Calculated properties

With HSE06 on r2SCAN geometries, we obtain for an O atom (neighbours Zn at 1.92 Å (which has 4 O), Zn at 1.92 Å (4 O), In at 2.13 Å (6 O); 2.59 Å from the defect) with the most spin in its sphere at interstitial H (charge 0; as H on metal; nearest metals Zn at 1.7 Å, Zn at 1.8 Å, Zn at 3.0 Å, In at 3.6 Å and In at 3.7 Å) in amorphous In-Ga-Zn oxide (In:Ga:Zn = 3:1:2) (remark: a learned potential made the glass; the structure isn't a minimum in HSE06; this form is never the stable one in HSE06) a one-third of the trace of the ¹⁷O hyperfine tensor of -24.0 MHz, a ¹⁷O hyperfine tensor eigenvalue closest to zero of 16.0 MHz, a principal ¹⁷O HFCC (middle in magnitude) of 17.0 MHz and a largest-magnitude ¹⁷O A-tensor principal component of -106 MHz.
Calculations on the gas-phase dissociative ionization e⁻ + Ni(dmap)2 → Ni(dmap)⁺ + dmap + 2 e⁻ (dmap: 1-dimethylamino-2-propoxo) with ωB97M-V//ωB97X-D3(BJ) (remark: not checked against measurements) yield a thermochemical threshold Eth(0 K) of 10.93 eV.
With PBEsol on rescaled r2SCAN geometries, we obtain for a freestanding NW (wire axis ∥ [2-1-10], D = 1.21 nm) of Ru (space group P63/mmc) (23 atoms per repeat) (remark: this method missed its lab check on elements' work functions) a workfunction ϕ of 4.78 eV.
Calculations on a C atom (bonded to 3 H and Pt; C-Pt 2.03 Å; one of 2 alike) of intact adsorbed Pt(MeCp)Me3 on bare Si(100), with buckled dimers (p(2×2)) (coverage 0.85 per nm²) with r2SCAN on r2SCAN+rVV10 geometries (remark: partly dissociated, with a bond stretched by over 18%; at best metastable, as a reacted form is lower) yield a ground-state partial charge on C from Bader analysis of -0.02 e and a CLS_max − CLS_min for C 1s over like atoms (initial state) of 0.48 eV.
Calculations on an extra Al atom in hydrogenated amorphous silicon carbonitride (SiCN:H) with 21% H (mean over cells' lowest sites) with r2SCAN+rVV10 on r2SCAN geometries (remark: not checked against measurements; the glass is a bond-switching model; the guest binds to a flaw of the glass in some cells) yield a charge-state transition level (+3/+1) referenced to the VBM of 0.08 eV.
Calculations on an H atom (neighbours Zn at 1.68 Å (which has 3 O), In at 1.97 Å (4 O); nearest O at 2.50 and 2.56 Å) at interstitial H (charge -1; as H on metal; nearest metals Zn at 1.7 Å, In at 2.0 Å, Zn at 2.5 Å, Ga at 3.1 Å and Zn at 3.1 Å) in amorphous In-Ga-Zn oxide (In:Ga:Zn = 1:1:2) with r2SCAN meta-GGA (remark: such values missed their lab check, which had only other elements; a learned potential made the glass; usually not the lowest form at this charge; the sign means little, as η is near 1) yield an electric quadrupole coupling constant C_Q of the ²H nucleus of 0.038 MHz and a η (EFG) of 0.94.
Calculations on a Zn atom (bonded to 4 O; 2.57 Å from the defect) at interstitial H (charge -1; as a hydroxyl; nearest metals Zn at 2.3 Å, Zn at 2.6 Å, Zn at 2.6 Å, In at 2.7 Å and Zn at 2.9 Å) in amorphous InGaZnO4 (cooled at 3 K/ps) with HSE06 on r2SCAN geometries (remark: such values missed their lab check; a learned potential made the glass; metals trap two of the electrons, and in HSE06 such forms are almost never as stable as charge +1; includes a lasting rearrangement of the glass) yield a C_Q(⁶⁷Zn) of 20.7 MHz.
Calculations on the reaction Si3H8(g) → SiH(SiH3)2* + H* (dissociative adsorption; SiH(SiH3)2 goes to the Ge atom and H to the Si atom) at the two atoms of one dimer (bare Si and bare Ge) on otherwise H-covered Si(001)-2×1 (2.36 nm² cell) with rev-vdW-DF2//r2SCAN+rVV10 (remark: r2SCAN+rVV10 missed its lab check on barriers) yield an activation energy from the adsorbed state of 0.34 eV, a saddle-point energy relative to the separated reactants of -0.25 eV, a reverse activation barrier Ea(rev) of 1.90 eV and a ΔE‡_overall, largest rise from any state to a subsequent one of 0.34 eV.
With CCSD(T)//ωB97X-D3(BJ), we obtain for the gas-phase ion-pair formation e⁻ + AlCl3 → AlCl2⁺ + Cl⁻ + e⁻ (remark: not checked against measurements) a thermochemical threshold Eth(0 K) of 9.27 eV.
Calculations on the reaction AlH(CH3)2Cl* + NiCl* → AlH(CH3)Cl* + Ni(CH3)Cl* on the Al/Ni-terminated NiAl(110) surface with r2SCAN+rVV10//rev-vdW-DF2 (remark: the same calculation in rev-vdW-DF2 missed its lab check; the path may rise further; only an estimate, as no saddle converged) yield a reaction barrier referenced to the separately adsorbed reactants of 0.35 eV.
Calculations on the step along [011] on the (100) surface of Al (space group Fm-3m) (unreconstructed, one layer high, from the vicinal (5 -1 1) surface with terraces 7.1 Å wide, for the Al atom with 8 neighbours within 3.41 Å) with DFT (PBEsol) yield an outward displacement from the bulk position normal to the vicinal surface of -0.01 Å and an average bond length change relative to bulk of -0.3 %.
With optB88-vdW//rev-vdW-DF2, we obtain for the reaction ZnCl* → Zn* + Cl* on Ir(111) (remark: this method puts whole depositions too far uphill) a ΔE of reaction with adsorbates at infinite separation of 0.28 eV.
Calculations on (benzene)(1,3-cyclohexadiene)ruthenium adsorbed on SiOCH, modeled as methylated amorphous SiO2 with 2.8 Si-CH3 and 1.4 OH per nm² (1.45 nm² cell, gas at 10 Pa) with transition-state theory on r2SCAN+rVV10 (remark: not checked against measurements; one patch of a glass that a learned potential made; the slab may have a lower form) yield a log10 of the fractional coverage of physisorbed or chemisorbed intact molecules in equilibrium with the gas at 250 °C, not counting reactions of -7.2.
With rev-vdW-DF2, we obtain for parallel-stacked bilayer WS2 along the AbA BcB → AbA CaC sliding path (under a vertical pressure of 1 GPa, sites lettered from the bottom, anions in capitals) (remark: the same calculation in r2SCAN+rVV10 missed its lab check; sensitive to the choice of valence shells) a domain wall (DW) width (shear type, Frenkel-Kontorova estimate) of 3.57 nm.
Calculations on FeSi-type GaPt (r2SCAN structure) with PBEsol + Boltzmann transport with a constant mean free path (remark: the same calculation in r2SCAN missed its lab check) yield a weak-field ordinary Hall coefficient at 295 K of 12.4 ×10⁻¹⁰ m³/C.
Calculations on a C atom (in C6H15O3Ti; bonded to H, O and 2 C; one of 2 alike) of the adsorbed product of the step O-Ti(OiPr)3* + H2O → O-Ti(OH)(OiPr)2* + iPrOH (earlier: Ti(OiPr)4 binds at O-H and loses OiPr as iPrOH) on (001)-oriented anatase TiO2 after surface hydroxylation (4.7 × 10¹⁴ terminal OH groups/cm²) (coverage 0.78 per nm²) with r2SCAN ΔSCF on r2SCAN+rVV10 geometries (remark: not checked against measurements; the real surface's full reconstruction is left out; the product may have lower forms) yield a core-level C 1s binding-energy shift (relative to C bonded to H, O and 2 C in gaseous Ti(OiPr)4) of -0.35 eV, an initial-state part of the C 1s shift (relative to C bonded to H, O and 2 C in gaseous Ti(OiPr)4) of 0.72 eV and a final-state (screening) part of the C 1s shift (relative to C bonded to H, O and 2 C in gaseous Ti(OiPr)4) of -1.07 eV.